Computed values

SiF4 adsorbed on α-cristobalite SiO2(101) with 4.9 Si-CH3 per nm², coverage 0.61 per nm², intact by HSE06-D3//r²SCAN+rVV10 (remark: not checked against measurements) => electronic adsorption energy ΔE$_{ads}$, exothermic negative -0.24 eV